DFT results

crystal, case, functional, remark, "Al 2p3/2 binding energy (referenced to the vacuum level of the adsorbate-free surface, calibrated to one measured line) [eV]"
bare α-Al2O3(0001), "surface Al atom (bonded to 3 O, and to Cl of the adsorbate; 0.3 Å above the adsorbate-free surface's top heavy atom) beside reacted SiMeCl3 (split into CH3Cl2Si (on Al and O) and Cl (on Al)), coverage 0.73 per nm²", HSE06 ΔSCF on r2SCAN+rVV10 geometries, "its lab check passed, but had no case like this; its calibration, in a metal, may not carry over; other products may be lower", 78.81